* Zr₂Se(010)/monoclinic MoTe₂(001) stack: r2SCAN+rVV10 work of interfacial separation 1.54 J/m2, shortest nearest-neighbor distance across the interface 2.91 Å, ΔΦ (Zr₂Se relative to MoTe₂) -0.93 eV
* F-43m CdTe(110) on Pnnm FeAs2(010): r2SCAN+rVV10 work of interfacial separation 0.56 J/m2, shortest nearest-neighbor distance across the interface 2.59 Å, potential step due to the interface dipole -0.41 eV
* ZrSi₂(021)/AlAs(110) stack: r2SCAN+rVV10 (remark: this method failed a lab check: work of separation) work of interfacial separation 1.15 J/m2
* CdZnTe₂(100) [zincblende (110)]/ScAuSn(110) stack: r2SCAN+rVV10 work of interfacial separation 1.59 J/m2, shortest nearest-neighbor distance across the interface 2.60 Å, potential step due to the interface dipole -0.11 eV